Calculations on the Cu overlayer formed on Pd(100) at T = 310 K and F = 0.05 ML s⁻¹ with PBE hop and exchange barriers with kinetic Monte Carlo yield an atoms swapped into the seed of 0.0 %.
Calculations on Cu deposited on Cu(100) at 355 K at a rate of 0.3 ML/s with PBE hop and exchange barriers with kinetic Monte Carlo yield an atoms swapped into the seed of 0.0 %.
With PBE hop and exchange barriers with kinetic Monte Carlo, we obtain for Au deposited at 330 K and 0.03 ML/s on Pd(100) under +2% strain an atoms swapped into the seed of 0.1 %.
Calculations on Rh on Rh(100), at 600 K and 0.05 ML/s with PBE hop and exchange barriers with kinetic Monte Carlo yield an atoms swapped into the seed of 0.0 %.
Calculations on the Cu overlayer formed on Rh(100) at T = 440 K and F = 0.2 ML s⁻¹ with PBE hop and exchange barriers with kinetic Monte Carlo yield an atoms swapped into the seed of 0.0 %.